DFT results

* AlN, point defect Be_Al: DD-RSH-CAM (remark: a further charge may be stable; this method missed its lab check) highest stable defect charge state 1 e
* hydroxylated m-HfO2(-111) with 2.3 terminal and 2.3 bridging OH groups per nm², band of the Hf-O stretch of OH bonded to Hf (one mode per cell) at the reacting site before the step O-H* + O-Hf(OH)3* → (O)2Hf(OH)2* + H2O (earlier: HfCl4 binds at O-H and loses Cl as HCl, then H2O replaces the grafted group's Cl with OH, releasing HCl (three times)), in-plane cell area of 1.3 nm²: r2SCAN+rVV10 average length of the stretching bonds 1.919 Å, Cartesian IFC between the bonded atoms in the bond direction 24.7 eV/Å², weight of the assigned motion in the band 63 %
* NiAl in Pm-3m, point defect He_i, lowest-energy site, He coordinated by 1 Ni and 1 Al: DFT-r2SCAN shortest helium-nickel distance 1.65 Å, shortest helium-aluminum distance 1.73 Å, d(He–nearest ideal Ni site) 1.10 Å
* interstitial O near the interface of amorphous HfO2 on amorphous InGaZnO4, 1.6 Å into the amorphous InGaZnO4 from interface 1, bonded to 1 In + 1 O + 1 Zn at charge 0, bonded to 1 Hf + 1 In + 1 Zn at charge -2: HISS (remark: one site in one model; includes a wider rearrangement of the stack; not converged with the cell's size; the same calculation in HSE06 missed its lab check) spacing of the (q/q−1) and (q+1/q) charge transition levels, U_eff = ε(q/q−1) − ε(q+1/q), at q = -1 -1.01 eV
* Ta2AlC in P6_3/mmc, point defect Cl_i, lowest-energy site, Cl coordinated by 2 Ta and 3 Al: DFT-r2SCAN (remark: rough, from a coarse k-mesh) defect relaxation volume 13.3 Å^3
* Ti on Al's site with added H near the interface of amorphous Al2O3 on amorphous InGaZnO4, 1.3 Å into the amorphous Al2O3 from interface 1: HISS (remark: one site in one model; the passivant doesn't stay bonded at the defect; its depth differs with its charge; not checked against measurements) binding energy of H relative to a free H atom (positive if bound), charge state +1 before and after binding 3.15 eV, Eb(H) at EF = EV of a-InGaZnO4 (vs. free H atom, Eb > 0 means bound) 5.90 eV, binding energy of H relative to a free H atom (positive if bound), Fermi level at midgap of amorphous InGaZnO4 4.13 eV, energy released on binding a free H atom, with the Fermi level at the conduction-band minimum of amorphous InGaZnO4 2.71 eV
* interstitial O near the a-Al2O3/a-In3GaZn2O8 interface, site 3.4 Å deep on the a-In3GaZn2O8 side of interface 2, coordination 1 In + 1 O + 1 Zn for q = 0, 1 In + 2 Zn for q = -2: DFT-HSE06 (remark: one site in one model; the defect moves or rebonds away from this site; its depth differs with its charge) net spin magnetic moment in charge state -2 0.00 μB, d(O–Zn), shortest bond of the O atom, q = -2 1.957 Å, IAO charge of the O atom, charge state -2 -1.12 e
* m-ZrO2, nearest-neighbor H_i–Cl_O pair, charge +1, spin 1/2, on the O site with 3 Zr at a mean 2.09 Å, about C1 symmetry, nucleus: Zr with 7 O at 2.05 to 2.29 Å, 3.17 Å from the atom with the most spin: PBEsol on HSE06 geometries (remark: hardly checked against measurements for such a metal; this charge is never the stable one; the orbital term is left out, and may be large; the isotropic part lacks core polarization) ⁹¹Zr dipolar hyperfine term T (A∥ = a_iso + 2T) -5.50 MHz